As1 Au1 O4 [C2/c], 600 K; r2SCAN; median free path (heat carriers) 20 nm; median speed (heat carriers) 2.3 km/s; median lifetime (heat carriers) 8.5 ps